Computed values

- hexagonal cobalt in P6_3/mmc, in tension along [0001], other stresses relaxed: DFT (PBEsol) (remark: past the first instability in PBEsol) transverse strain (perpendicular to the load and to [2-1-10], at 27.5% tensile strain) -3.3 %, transverse strain (perpendicular to the load and to [2-1-10], at 30% tensile strain) -3.5 %, transverse strain (perpendicular to the load and to [2-1-10], at 32.5% tensile strain) -3.6 %, transverse strain (perpendicular to the load and to [2-1-10], at 35% tensile strain) -3.7 %
- ruthenium in P6_3/mmc, ordered alloy with iridium at a site fraction x = 1/16 on the ruthenium sublattice, neutral Ru15Ir cell of symmetry P-6m2, in tension along [0001], other stresses relaxed: r2SCAN meta-GGA transverse strain (along [2-1-10], at 1% tensile strain) -0.2 %, transverse strain (along [2-1-10], at 2.5% tensile strain) -0.5 %, transverse strain (along [2-1-10], at 5% tensile strain) -1.0 %, transverse strain (along [2-1-10], at 7.5% tensile strain) -1.3 %, transverse strain (along [2-1-10], at 8.8% tensile strain) -1.5 %, transverse strain (along [2-1-10], at 10% tensile strain) -1.7 %